| compound | space group | method | bulk modulus [GPa] |
|---|---|---|---|
| Sm$_{2}$Cr$_{2}$C$_{3}$ | C2/m | r²SCAN | 145 |
| antiperovskite Sc3AlC | Pm-3m | GGA-PBEsol | 106 |
| Zn16NbSi15O48 | P1 | r²SCAN | 78 |
| Ta$_{3}$Mo$_{2}$Os | Cmmm | r²SCAN | 264 |
| ZrPtGe2 | P4/nmm | r²SCAN | 135 |
| Ti$_{8}$Sn | I4/mmm | r²SCAN+rVV10 | 113 |